Computed values

crystal & symmetry & method & result & expt. \\
\hline
Ge$_{2}$As$_{2}$Te$_{5}$ & #164 & r²SCAN+rVV10 shifted to the HSE06 gap & real part of the refractive index at 589 nm with the electric field perpendicular to c 4.66; RI at 589 nm (along c) 4.37 & - \\
enstatite (magnesium metasilicate) & - & r²SCAN shifted to the HSE06 gap & n (E ∥ a, λ = 589 nm) 1.63; refractive index along the b axis at 589 nm 1.64; RI at 589 nm (along c) 1.64 & refractive index = 1.659 (enstatite, at 589 nm, mean index) \\
Y$_{3}$SmLi$_{4}$S$_{8}$ & #166 & r²SCAN shifted to the HSE06 gap & real part of the refractive index at 589 nm with the electric field perpendicular to c 2.48; RI at 589 nm (along c) 2.37 & - \\
ScCdKBr$_{6}$ & #163 & r²SCAN+rVV10 shifted to the HSE06 gap & real part of the refractive index at 589 nm with the electric field perpendicular to c 1.91; RI at 589 nm (along c) 1.87 & - \\